Calculated properties

Compound & System & Theory & new Ir–Si bond length in the first product [Å] & Mayer bond order of the new Ir-Si bond in the first product & Hirshfeld charge q(Ir) in the first product [e] & r_Si–O (new bond in product 2) [Å] & BO_Mayer(Si–O) of the new bond in product 2 & net charge on Si in the second product from Hirshfeld population analysis [e] \\
\hline
the gas-phase silylation Ir(hfac)(CO)2 + Si2H6 → Ir(SiH3)(CO)2 + SiH3OC(CF3)(CHC(CF3)(O)) & hfac: hexafluoroacetylacetonate & ωB97X-D3(BJ) & 2.30 & 1.12 & -0.03 & 1.69 & 0.99 & 0.40 \\